With r2SCAN+rVV10, we obtain for the reaction Mo(CO)6 → Mo(CO)5* + CO at a full inhibitor layer of butylamine (bound by BuNH2 → C4H11N*; 1.7 per nm²) on amorphous Si3N4 with 4.3 NH2 and 4.3 NH per nm² (1.16 nm² cell) (remark: one patch of a glass that a learned potential made; the reference layer relaxed to a lower form; the slab has a lower form) a length of the reacting Mo–N bond in the transition-state structure of 2.84 Å and a length of the reacting Mo–C bond in the transition-state structure of 2.78 Å.